We ran PBE0-D3(BJ)/SMD//B3LYP-D4 on the wet-etch step in which aqueous F⁻ breaks the Ga-O bond of the Ga2O3 cluster model Ga(OH)F(H2O)-OGa(OH)2(H2O) (3 further explicit waters, etchant at 1 mol/L, a path on which the metal first binds the new group) (remark: this method missed its lab check; the metal has fewer neighbors than in many solids, so may react far more easily than its film; the metal may hold too few waters; ωB97M-V's barriers on metals are below measured ones; forms with a further bridge, which can be much lower, were left out) and found that its Gibbs energy barrier at 25 °C (largest rise from the reactants or any minimum reached first) is 19.8 kJ/mol and its log10 of the Eyring rate per bond in s⁻¹ (25 °C, 1 mol/L of etchant) is 9.3.
We ran r2SCAN+rVV10 on a surface Ru atom (bonded to H and 9 Ru, and to C of the adsorbate; 0.1 Å above the adsorbate-free surface's top heavy atom) beside intact adsorbed HfCp2Cl2 on clean Ru(0001) surface (coverage 0.99 per nm²) (remark: at best metastable, as a reacted form is lower) and found that its bond length Ru-H is 1.92 Å, its shortest bond length Ru-Ru is 2.62 Å, its longest bond length Ru-Ru is 2.74 Å and its bond length Ru-C (to the adsorbate) is 2.47 Å.
When a pair of neutral N and Rh atoms in vacuum (lowest electronic state found, relative to the separate atoms) is calculated with scalar-relativistic MP2 (remark: not checked against measurements), the interaction energy (1 Å apart) is 28.30 eV, the interaction energy (1.1 Å apart) is 13.04 eV and the interaction energy (1.2 Å apart) is 4.068 eV.
When gaseous ZrCl2(OiPr)⁺ (singlet, cation of: dichloro(isopropoxo)zirconium) is calculated with ωB97X-D3(BJ), the Hirshfeld charge on the Zr atom is 1.08 e, the Hirshfeld charge on each Cl atom is -0.08 e and the Hirshfeld charge on the isopropoxo ligand is 0.08 e.